Calculated properties

Crystal & Symmetry & Functional & Result \\
\hline
YAuAl & #62 & r2SCAN meta-GGA & rms displacement of Al along the a axis at 298 K 0.103 Å; √⟨u_b²⟩ of Al at 298 K 0.082 Å; u$_{rms}$,∥c(Al, 298 K) 0.082 Å \\
La(HCO2)3 & R3m & r2SCAN meta-GGA & u$_{rms}$,∥c(O, 298 K) 0.112 Å; rms thermal displacement of O atoms normal to the c axis at 298 K 0.133 Å \\